Calculated properties

1. Al2SrO4 (C2): r2SCAN meta-GGA bulk modulus B0 86 GPa
2. BaSO4 (Pnma), V_Ba^{0}, 48-atom simulation cell: r2SCAN meta-GGA M_tot per cell 2 μB, maximum site-projected spin moment 0.173 μB
3. Au3In (Pm-3m), neutral In vacancy, 32-atom cell, Au-rich: DFT (PBEsol) (remark: doubtful) formation enthalpy 0.24 eV
4. FeZr6Si2 (P31m), Fe_Si^{0}, 27-atom simulation cell: optPBE-vdW DOS within ~0.4 eV of EF 1.066 states/eV per atom